Calculated properties

We ran r2SCAN on MgNiO3 (space group R-3) and found that its lattice constant a is 4.878 Å and its lattice constant c is 13.52 Å.
We ran r2SCAN on the point defect Ge_{Si} in ScSi4TiZr4 (space group P4/m) (1/16 substitution) and found that its lattice constant a is 6.979 Å, its lattice constant c is 3.755 Å, its mean distance from the doped site to its 9 nearest neighbours is 2.770 Å and its change in volume per atom is 0.264 %.
When GaMgZn (space group C2/m) is calculated with r2SCAN, the lattice constant a is 9.810 Å, the lattice constant b is 4.240 Å and the lattice constant c is 6.560 Å.
We ran r2SCAN on the point defect Se_{O} in delafossite CuLaO2 (space group R-3m) (1/16 substitution) and found that its lattice constant a is 3.888 Å, its lattice constant c is 17.22 Å, its mean distance from the doped site to its nearest neighbour is 2.085 Å and its change in volume per atom is 3.853 %.
We ran r2SCAN on the point defect Zn_{Sc} (site 1 of 2) in O6ScY3 (space group R-3) (1/4 substitution) and found that its lattice constant a is 9.465 Å, its lattice constant c is 10.82 Å, its mean distance from the doped site to its 6 nearest neighbours is 2.078 Å and its change in volume per atom is -0.795 %.
When GeN3YZn (space group Cc) is calculated with HSE06, the lattice constant a is 10.35 Å, the lattice constant b is 5.910 Å and the lattice constant c is 5.189 Å.
When As3In7NP3 (space group Imm2) is calculated with r2SCAN, the lattice constant a is 4.157 Å, the lattice constant b is 4.158 Å and the lattice constant c is 40.65 Å.
We ran r2SCAN on Mg3Hf2TaN6 (space group C2/m) and found that its lattice constant a is 13.66 Å, its lattice constant b is 3.133 Å and its lattice constant c is 6.280 Å.